Simulation summary

Within optB88-vdW, ordered Ga0.5Al0.5As (R3m) is found to have a directionally averaged hole effective mass (harmonic mean) of 0.156 m₀.
SnOs2Zr (Fm-3m) was studied in MS-B86bl, where its directionally averaged hole effective mass (harmonic mean) equals 0.143 m₀.
SnZrAg2Y2S8 (C2/m) was studied in DFT-r2SCAN (remark: doubtful: the gap is so narrow that the bands may be inverted), where its directionally averaged hole effective mass (harmonic mean) equals 0.473 m₀.
C4H6O2 (P21/c) (at 1.5 GPa) was studied in r2SCAN+D4, where its directionally averaged hole effective mass (harmonic mean) equals 3.758 m₀.